DFT results

gaseous SiH3(SMe), name: (methanethiolato)silane by CCSD(T)//ωB97X-D3(BJ) (remark: not checked against measurements) → ionization energy without geometry relaxation 9.29 eV, first adiabatic ionization energy 8.99 eV
gaseous TiF(NH3), name: amminefluorotitanium by CCSD(T)//ωB97X-D3(BJ) (remark: not checked against measurements; a ground state's spin is unsure) → ionization energy without geometry relaxation 5.82 eV, first adiabatic ionization energy 5.70 eV
gaseous MoCl3(NCMe), name: (acetonitrile)trichloromolybdenum by r²SCAN-D4//ωB97X-D3(BJ) (remark: not checked against measurements) → ionization energy without geometry relaxation 7.61 eV, first adiabatic ionization energy 6.72 eV, VEA 1.24 eV, EA_ad 2.16 eV, vertical photodetachment energy of the anion 2.72 eV
gaseous AlBr3(thf), name: tribromo(tetrahydrofuran)aluminium by PBE0-D3(BJ)//ωB97X-D3(BJ) (remark: not checked against measurements) → ionization energy without geometry relaxation 9.39 eV, first adiabatic ionization energy 9.00 eV, adiabatic electron affinity (AEA) with the anion as a loose complex of fragments 0.38 eV, negative-ion vertical detachment energy (ion made up of loosely held fragments) 2.93 eV